First-principles data

DFT-r2SCAN run on stillwellite-type calcium borophosphate (011̄2), top layer BO₂, then O, from the bulk band edges finished: ionization potential = 8.36 eV
DFT-HSE06 run on Ag₂HgSnTe₂Se₂ (001) (C2, no. 5), top layer half a plane of Hg, then Te, from the bulk band edges finished: ionization potential = 5.42 eV